* rhombohedral LiSe2Yb [R-3m, No. 166]: DFT (PBEsol) Debye characteristic temperature from elastic data 257.9 K
* tetragonal Bi2MgSn [P4/mmm, No. 123], at the lattice parameters of CdSnBi2: DFT-LDA (remark: doubtful) electronic DOS in a window of about ±0.2 eV centered on the Fermi energy 0.541 states/eV per atom, ⟨v_F⟩ 7.367 10⁵ m/s
* monoclinic FeO4Sb [C2, No. 5]: DFT (PBEsol) mass density 3.097 g/cc, nearest-neighbor distance averaged over all atoms 1.853 Å, unit cell dimension a 7.924 Å, lattice parameter b 8.244 Å, lattice constant c 5.597 Å, conventional unit cell angle β 134.9 °; vs measured: FeO4Sb (rutile, P42/mnm): density = 6 g/cm³ (powder)
* VW4S9Te [R3m]: PBEsol+DMFT max. long-lived d moment (PM state) 0.500 Bohr magnetons, max. instantaneous d moment 1.827 Bohr magnetons, m*/m_band 1.433